DFT results

compound; space group; method; result
monoclinic C2H6ClCuSe; P21/c, no. 14; r2SCAN+rVV10; "exfoliation energy 12.7 meV Å⁻²; E_exfoliation 21 meV per atom; single-layer ionization energy (IE) 4.25 eV; χ (monolayer) 1.33 eV; layer thickness z_max − z_min from atomic coordinates 6.48 Å"
Sb2AsS2; C2/m; r2SCAN+rVV10; "exfoliation energy 31.9 meV Å⁻²; E_exfoliation 144 meV per atom; single-layer ionization energy (IE) 4.63 eV"
monoclinic TaSe3; P21/m, no. 11; r2SCAN+rVV10; "exfoliation energy 24.1 meV Å⁻²; E_exfoliation 65 meV per atom; Fermi-level DOS of the isolated layer 0.10 per eV per atom; single-layer band overlap 0.17 eV; single-layer work function Φ 5.25 eV"
monoclinic W2O3I4; P2/m, no. 10; r2SCAN+U+rVV10; "exfoliation energy 15.8 meV Å⁻²; E_exfoliation 51 meV per atom; single-layer work function Φ 5.28 eV; layer thickness z_max − z_min from atomic coordinates 5.46 Å; single-layer strain on separation from the parent crystal 0.0 %"
monoclinic Pd2ZrSe3; P21/m, no. 11; r2SCAN+rVV10; "exfoliation energy 25.3 meV Å⁻²; E_exfoliation 93 meV per atom; Fermi-level DOS of the isolated layer 0.73 per eV per atom; single-layer work function Φ 5.49 eV; layer thickness z_max − z_min from atomic coordinates 3.49 Å"
monoclinic YSbSe3; P21/m, no. 11; r2SCAN+rVV10; "exfoliation energy 16.5 meV Å⁻²; E_exfoliation 48 meV per atom; single-layer ionization energy (IE) 5.89 eV"
trigonal FeCl3; P312, no. 149; r2SCAN+U+rVV10; "exfoliation energy 12.4 meV Å⁻²; E_exfoliation 49 meV per atom; exfoliation energy from a more stable stacking 12.6 meV Å⁻²; single-layer ionization energy (IE) 8.04 eV"
Ta3WSe8; Cm; r2SCAN+rVV10; "exfoliation energy 23.4 meV Å⁻²; E_exfoliation 79 meV per atom; Fermi-level DOS of the isolated layer 0.13 per eV per atom; single-layer band overlap 0.04 eV; single-layer work function Φ 5.48 eV"